{"compound": "LuGaO3", "space_group": "R3c, no. 161", "system": "(11-20) surface plane, slab thickness = 8.1 Å", "method": "PBE", "electron affinity χ [eV]": 3.9}
{"compound": "YSc4AlN6", "space_group": "Cm, no. 8", "method": "PBE", "formation energy from the elements [eV/atom]": -1.6}
{"compound": "BaAg2SnSe4", "space_group": "I222, no. 23", "system": "(010) surface plane, slab thickness = 11.6 Å", "method": "HSE06@PBE", "ionization energy [eV]": 6.0}
{"compound": "In2Al3Sb5", "space_group": "Cm, no. 8", "system": "neutral Al_{Sb} defect (site 5 of 5), pure-element reservoirs, 30-atom supercell", "method": "PBEsol", "remark": "doubtful: it includes the strain energy of another functional's geometry", "E_f [eV]": 2.2}